Calculated properties

r2SCAN predicts that orthorhombic SrMgPdSnGe (C222_1) has an average nearest-neighbor distance around Sn (CN = 5) of 2.776 Å.